{"formula": "As1 Cu1 La2 S5", "sg": "Cmc2_1, No. 36", "xc": "r2SCAN + spin-orbit coupling", "electronic band gap at the r2SCAN+SOC level [eV]": 0.81}
{"formula": "C9H10N2S2", "sg": "P-1, No. 2", "xc": "r2SCAN + spin-orbit coupling", "electronic band gap at the r2SCAN+SOC level [eV]": 2.41}
{"formula": "C7H14Br2O3", "sg": "Pmn21", "xc": "r2SCAN + spin-orbit coupling", "electronic band gap at the r2SCAN+SOC level [eV]": 4.43}
{"formula": "Ba3 O9 Pb2 Th1", "sg": "P-3m1, No. 164", "xc": "r2SCAN + spin-orbit coupling", "electronic band gap at the r2SCAN+SOC level [eV]": 1.18}
{"formula": "Br1 Cl2 Rb1 Sn1", "sg": "P2_1/m, No. 11", "xc": "r2SCAN + spin-orbit coupling", "electronic band gap at the r2SCAN+SOC level [eV]": 3.07}
{"formula": "C12H11Br2NO4", "sg": "P-1", "xc": "r2SCAN + spin-orbit coupling", "electronic band gap at the r2SCAN+SOC level [eV]": 3.33}
{"formula": "C14H12Cl6Si2", "sg": "P-1, No. 2", "xc": "r2SCAN + spin-orbit coupling", "electronic band gap at the r2SCAN+SOC level [eV]": 4.42}
{"formula": "Ba4 F17 Y3", "sg": "P1, No. 1", "xc": "r2SCAN + spin-orbit coupling", "electronic band gap at the r2SCAN+SOC level [eV]": 7.54}
{"formula": "LiAgSn2Br6", "sg": "R3", "xc": "r2SCAN + spin-orbit coupling", "electronic band gap at the r2SCAN+SOC level [eV]": 2.81}
{"formula": "CH7N5O3", "sg": "P-1, No. 2", "xc": "r2SCAN + spin-orbit coupling", "electronic band gap at the r2SCAN+SOC level [eV]": 3.97}
{"formula": "Ga1 O7 Rb1 Se2", "sg": "R-3m, No. 166", "xc": "r2SCAN + spin-orbit coupling", "electronic band gap at the r2SCAN+SOC level [eV]": 3.25}
{"formula": "Cs2RbAg3Sb2", "sg": "R-3m", "xc": "r2SCAN + spin-orbit coupling", "electronic band gap at the r2SCAN+SOC level [eV]": 1.53}
{"formula": "Be1 Ca1 O5 Te1", "sg": "C2/c, No. 15", "xc": "r2SCAN + spin-orbit coupling", "electronic band gap at the r2SCAN+SOC level [eV]": 3.45}
{"formula": "C10H18MgN12O6", "sg": "P-1, No. 2", "xc": "r2SCAN + spin-orbit coupling", "electronic band gap at the r2SCAN+SOC level [eV]": 3.31}
{"formula": "KRhCdH6", "sg": "P312", "xc": "r2SCAN + spin-orbit coupling", "electronic band gap at the r2SCAN+SOC level [eV]": 2.53}
{"formula": "Fr2K4Zn2O5", "sg": "C2/m", "xc": "r2SCAN + spin-orbit coupling", "electronic band gap at the r2SCAN+SOC level [eV]": 1.96}